{"formula": "MoOBr2 adsorbed on Mo(111)", "xc": "optB88-vdW//rev-vdW-DF2", "remark": "the same calculation in rev-vdW-DF2 missed its lab check on binding energies", "ΔG_ads (harmonic approximation, 200 °C, 10 Pa) [eV]": -5.03, "ΔG_ads (harmonic approximation, 300 °C, 10 Pa) [eV]": -4.72, "ΔG_ads (harmonic approximation, 400 °C, 10 Pa) [eV]": -4.42}